DFT results

At the HSE06@PBE level, Ta₂O₅ (tantala) (Pmmn) (-0.5% biaxial strain parallel to (001)) shows a theoretical bandgap energy of 4.12 eV. In experiments on unstrained Ta2O5 (phase not stated), the band gap is 3.9 eV.
At the HSE06@PBE level, the sodium tantalum niobium oxide Na₃TaNb₂O₉ (P-3m1) ((0001) biaxial strain, ε∥ = +3%, ε⊥ = 0) shows a theoretical bandgap energy of 3.47 eV.
According to LDA, NbWS₂Te₂ (P3m1) (uniaxial [1-100] strain of +1%) has a theoretical bandgap energy of 0.00 eV.
At the HSE06@PBE level, W4S7Se (Pm) (-2.4% biaxial strain in the (001) plane, other dimensions held) shows a theoretical bandgap energy of 1.32 eV.